{"compound": "NiCoRhO4", "space_group": "P4122", "method": "r2SCAN+U", "saturation magnetisation μ_0M_s [T]": 0.31, "spin polarisation P(EF) [%]": -100}
{"compound": "pyrochlore Y2Pt2O7", "method": "r²SCAN", "mean Y on-site force constant [N/m]": 212, "mean Pt on-site force constant [N/m]": 656, "mean O on-site force constant [N/m]": 242}
{"compound": "Ga2SeS2", "space_group": "#44", "system": "n-type carriers", "method": "HSE06 with spin–orbit coupling", "900 K Seebeck coefficient when doped to 1e+18 carriers per cubic centimeter [μV K⁻¹]": -486, "900 K Seebeck coefficient when doped to 1e+19 carriers per cubic centimeter [μV K⁻¹]": -295, "900 K Seebeck coefficient when doped to 1e+20 carriers per cubic centimeter [μV K⁻¹]": -158}
{"compound": "Y2CSe", "space_group": "#166", "method": "r²SCAN", "rms displacement of Y along c at 298 K [Å]": 0.067, "rms vibrational amplitude of yttrium in a direction perpendicular to c at 298 K [Å]": 0.071, "rms displacement of C along c at 298 K [Å]": 0.082, "rms vibrational amplitude of carbon in a direction perpendicular to c at 298 K [Å]": 0.083, "rms displacement of Se along c at 298 K [Å]": 0.069, "rms vibrational amplitude of selenium in a direction perpendicular to c at 298 K [Å]": 0.074}